DFT results

Crystal & Case & Method & Remark & Overall reaction barrier, maximum energy rise from any state to a subsequent state, including product desorption [eV] \\
\hline
hydroxylated (101) surface of α-cristobalite SiO2, 4.9 OH nm⁻², all single silanols & reaction O-AlMeCl* + H2O + H2O → O-AlCl(OH)* + CH4 + H2O (co-reactant's ligand exchange; following O-H* + AlMe2Cl → O-AlMeCl* + CH4; the grafted Al is bonded to one O and one OH of the surface), 1.63 nm² slab cell & r²SCAN+rVV10 & this method missed its lab check on barriers; the path ends above the lowest product, and the step's own rise may be far lower & 1.75 \\